Computed values

According to r2SCAN, LaScMg6 in P4/mmm, No. 123 has a reflectivity at 450 nm of 47 %, a reflectivity at 550 nm of 61 %, a reflectivity at 633 nm of 60 % and a reflectivity at 650 nm of 61 %.
According to r2SCAN, MnS2 in P2_1/c, No. 14 has a Mn–S nearest-neighbor distance of 2.18 angstrom.